First-principles data

LAK on r²SCAN geometries predicts that an O vacancy holding one H (charge 0; as H on metal; the missing O was bonded to 2 Ga and 1 Zn; nearest metals Ga at 1.7 Å, Zn at 2.0 Å, Ga at 2.9 Å, Zn at 3.0 Å and Zn at 3.3 Å) in a-Ga-Zn-O (cation ratio Ga:Zn = 1:5) (remark: not checked against measurements; a learned potential made the glass; it may ionize in a larger cell; this form is never the stable one in HSE06) has a root-mean-square width of the entire electron spin resonance spectrum arising from indium, gallium and hydrogen hyperfine interactions of 1.5 mT, an rms width of the whole ESR spectrum from In, Ga and H hyperfine coupling with the dominant nucleus omitted of 1.2 mT and a spin PR (fraction of the ~150-atom supercell) of 0.040.